First-principles data

r2SCAN meta-GGA run on Hg2PbSn (space group P4/mmm, #123) finished: D_calc = 11.38 g/cm^3, E_coh per atom = 1.64 eV/atom, N(EF) = 0.446 per eV per atom
HSE06 hybrid DFT run on SrAuN (space group Pnma) finished: calculated energy gap = 1.38 eV
HSE06 hybrid DFT run on Ag2BaO4 (space group I41/a, #88) finished: ΔHf = -0.80 eV/atom
r2SCAN+D4 run on B28N28Zn (space group P321, #150) finished: D_calc = 2.04 g/cm^3, E_compound − E_competing phases = 36 meV atom⁻¹
HSE06 hybrid DFT run on CuScCl4 (space group Cmcm) finished: calculated Eg^dir = 2.74 eV
r2SCAN meta-GGA run on MoP2Se2 (space group P63/mmc, #194) finished: electronic dielectric permittivity εel (r2SCAN meta-GGA) = 11.60
a calculation of effective masses (r2SCAN on PBE0's structure, without spin-orbit coupling) run on CdMg5O12Te2 (space group P1, #1) finished: avg. mh* = 4.86 mₑ, effective hole mass mh* along the direction of smallest mass = 3.47 mₑ, mh* along the heaviest direction = 13 mₑ, m*_DOS,h = 5.91 mₑ, separation ΔE between the top valence band and the next lower band at the hole band edge = 0.29 eV, minimum energy spacing between the highest and second-highest valence bands near the band edge = 0.04 eV
r2SCAN+rVV10 run on PrAgBr4 (space group P3) finished: D_calc = 5.87 g/cm^3, E_compound − E_competing phases = 39 meV atom⁻¹
r2SCAN, of the electrons alone, at long wavelengths run on Na2HfF6 (space group P21/c) finished: refractive index n = 1.431, birefringence Δn = 0.013
r2SCAN meta-GGA run on Ta2NbN3S3 (space group P-1) finished: calculated energy gap = 0.96 eV
HSE06 hybrid DFT run on BF7RbSb (space group P21, #4) finished: calculated Eg^dir = 7.07 eV
a calculation of effective masses (r2SCAN on HSE06's structure, without spin-orbit coupling) run on HgO3Ta (space group P-31m, #162) finished: r2SCAN-calculated average mh* = 0.72 mₑ, conduction-band density of states effective mass = 2.58 mₑ, m*e along the lightest axis = 0.43 mₑ, largest principal value of the conduction-band effective mass tensor = 2.53 mₑ, vertical energy gap from the conduction band edge to the next band up = 1.53 eV, m*_DOS,h = 1.34 mₑ